Within r2SCAN meta-GGA, palladium hopping between interstitial positions in theta-Al₂O₃ in C2/m, #12 (path: the lowest for long-range travel along one line, charge 0) (remark: not checked against measurements) is found to have a migration energy E_m at ΔV/V_0 = -1.5% (hydrostatic) of 0.260 eV, a migration energy E_m at ΔV/V_0 = +1.5% (hydrostatic) of 0.308 eV, an E_m at -2% biaxial (001) in-plane strain of 0.264 eV, an E_m at +2% biaxial (001) in-plane strain of 0.315 eV, an E_m under [100] uniaxial stress at -1% strain of 0.290 eV and an E_m under [100] uniaxial stress at +1% strain of 0.282 eV.

Within r2SCAN meta-GGA, Ca migration by the vacancy mechanism in cubic Y2O3 in Ia-3 (path: the lowest for long-range travel, on Y's site, paired with a vacancy of Y, charge -4) (remark: the pair may not be bound; a rival form or path lies close; not checked against measurements) is found to have a migration energy E_m at ΔV/V_0 = -1.5% (hydrostatic) of 2.597 eV, a migration energy E_m at ΔV/V_0 = +1.5% (hydrostatic) of 2.636 eV, a diffusion barrier with -2% equibiaxial strain applied in the (001) plane (most favourable orientation) of 2.388 eV, a diffusion barrier with +2% equibiaxial strain applied in the (001) plane (most favourable orientation) of 2.471 eV, a diffusion barrier for the most favourable orientation under uniaxial [110] loading, strain -1% of 2.570 eV and a diffusion barrier for the most favourable orientation under uniaxial [110] loading, strain +1% of 2.605 eV.

Li migration by the vacancy mechanism in wurtzite BeO in P63mc (path: the lowest for long-range travel within one plane, on Be's site, paired with a vacancy of Be, charge -3) was studied in r2SCAN meta-GGA (remark: the pair may not be bound; a rival form or path lies close; not checked against measurements), where its migration energy E_m at ΔV/V_0 = -1.5% (hydrostatic) equals 1.686 eV, its migration energy E_m at ΔV/V_0 = +1.5% (hydrostatic) equals 1.707 eV, its E_m at -2% biaxial (001) in-plane strain equals 1.695 eV, its E_m at +2% biaxial (001) in-plane strain equals 1.675 eV, its diffusion barrier for the most favourable orientation under uniaxial [100] loading, strain -1% equals 1.639 eV and its diffusion barrier for the most favourable orientation under uniaxial [100] loading, strain +1% equals 1.642 eV.